First-principles data

Task: estimate the r2SCAN meta-GGA result for B3AsO6 (P212121).
Answer: ΔE vs. competing phases 20 meV atom⁻¹

Task: estimate the r2SCAN+rVV10 result for Si20S39 (P1).
Answer: ΔE vs. competing phases 48 meV atom⁻¹

Task: estimate the r2SCAN meta-GGA result for AcGaN2 (P4/nmm).
Answer: ΔE vs. competing phases 136 meV atom⁻¹

Task: estimate the HSE06 hybrid DFT result for Ba12Sr4Ca7Mo8O45(BO3) (P1).
Answer: ΔE vs. competing phases 30 meV atom⁻¹

Task: estimate the r2SCAN meta-GGA result for ZnSn3O7 (P63).
Answer: ΔE vs. competing phases 110 meV atom⁻¹

Q: What does r2SCAN meta-GGA give for SrYSc4Ga2Si2S2 (Pmmn)?
A: The ΔE vs. competing phases is 27 meV atom⁻¹ and the electronic DOS g(E_F) is 0.46 per eV per atom.

Q: What does r2SCAN meta-GGA give for Mn2Pd (Immm)?
A: The ΔE vs. competing phases is 11 meV atom⁻¹ and the electronic DOS g(E_F) is 0.59 per eV per atom.

Q: What does r2SCAN meta-GGA give for ordered CdIn0.5Ga0.5GeN3 (P1)?
A: The ΔE vs. competing phases is 13 meV atom⁻¹.

Q: What does HSE06 hybrid DFT give for PbMn13SeS13 (P1)?
A: The ΔE vs. competing phases is 80 meV atom⁻¹.

Q: What does r2SCAN meta-GGA give for Pd2ZnSi (P21)?
A: The ΔE vs. competing phases is 0 meV atom⁻¹ and the electronic DOS g(E_F) is 0.24 per eV per atom.

Q: What does r2SCAN+rVV10 give for Li2Ca2MgSn2Te6 (R-3m)?
A: The ΔE vs. competing phases is 37 meV atom⁻¹.

Task: estimate the r2SCAN+rVV10 result for CuHgZnAlTe4 (I-4).
Answer: ΔE vs. competing phases -1 meV atom⁻¹